Computed values

Crystal & Case & Theory & Remark & Result \\
\hline
electrically neutral 180° domain boundary in monolayer PbGeTe2 (SnS type) whose upper half holds Ge and Te and lower half Pb and Te & started on a row with an upper metal, two walls per 6 cells & DFT (LDA) & not checked against measurements; the wall may be at a saddle, and functionals differ widely & domain wall formation energy (< 0 when stripe domains are lower in energy) 24.76 meV/Å; polar displacement ratio u_max/u_0 (peak between walls over uniform layer) 0.91 \\
an uncharged 180° domain wall in a CuInP2S6-type monolayer of CuAlP2S6 & started between two rows of mobile ions, two walls per 4 cells & DFT (LDA) & not checked against measurements; the wall may be at a saddle, and functionals differ widely & domain wall formation energy (< 0 when stripe domains are lower in energy) -17.74 meV/Å; wall width from the steepest gradient between rows 4.9 Å; polar displacement ratio u_max/u_0 (peak between walls over uniform layer) 1.03 \\
uncharged 180° domain wall in an SnS-type monolayer of Pb2STe (Pb and S above, Pb and Te below) & started between two rows, two walls per 10 cells & DFT-PBEsol & not checked against measurements; the wall may be at a saddle, and functionals differ widely & domain wall formation energy (< 0 when stripe domains are lower in energy) 15.24 meV/Å; wall width from the steepest gradient between rows 5.1 Å; polar displacement ratio u_max/u_0 (peak between walls over uniform layer) 1.02 \\
electrically neutral 180° domain boundary in monolayer PbGeSe2 (SnS type) whose upper half holds Ge and Se and lower half Pb and Se & started between two rows, two walls per 10 cells & DFT-PBEsol & not checked against measurements; the wall may be at a saddle, and functionals differ widely & domain wall formation energy (< 0 when stripe domains are lower in energy) 35.95 meV/Å; wall width from the steepest gradient between rows 4.0 Å; polar displacement ratio u_max/u_0 (peak between walls over uniform layer) 1.01 \\
electrically neutral 180° domain boundary in monolayer SnGeSe2 (SnS type) whose upper half holds Ge and Se and lower half Sn and Se & started on a row with an upper metal, two walls per 6 cells & DFT (LDA) & not checked against measurements; the wall may be at a saddle, and functionals differ widely & domain wall formation energy (< 0 when stripe domains are lower in energy) 25.89 meV/Å; polar displacement ratio u_max/u_0 (peak between walls over uniform layer) 0.84 \\
uncharged 180° domain wall in an SnS-type monolayer of Sn2SSe (Sn and S above, Sn and Se below) & started on a row with an upper metal, two walls per 10 cells & DFT-PBEsol & not checked against measurements; the wall may be at a saddle, and functionals differ widely & domain wall formation energy (< 0 when stripe domains are lower in energy) 10.39 meV/Å; wall width from the steepest gradient between rows 9.9 Å; polar displacement ratio u_max/u_0 (peak between walls over uniform layer) 0.93 \\
an uncharged 180° domain wall in an SnS-type monolayer of Sn2STe (Sn and S above, Sn and Te below) & started on a row with a lower metal, two walls per 10 cells & DFT-PBEsol & not checked against measurements; the wall may be at a saddle, and functionals differ widely & domain wall formation energy (< 0 when stripe domains are lower in energy) 27.87 meV/Å; wall width from the steepest gradient between rows 4.9 Å; polar displacement ratio u_max/u_0 (peak between walls over uniform layer) 0.99 \\
uncharged 180° domain wall in an SnS-type monolayer of SiS & started between two rows, two walls per 6 cells & r²SCAN+rVV10 & not checked against measurements; the wall may be at a saddle, and functionals differ widely & domain wall formation energy (< 0 when stripe domains are lower in energy) 196.74 meV/Å; polar displacement ratio u_max/u_0 (peak between walls over uniform layer) 1.14 \\